## cubic CO<sub>2</sub> (space group Pa-3), at 0.5 GPa
v2-sregTM results
calculated minimum vertical band gap: 6.865 eV

## monoclinic Sn<sub>2</sub>Ta<sub>2</sub>O<sub>7</sub> (space group C2/m)
SevenNet-0 (machine-learned potential) results
enthalpy of formation: -2.26 eV/atom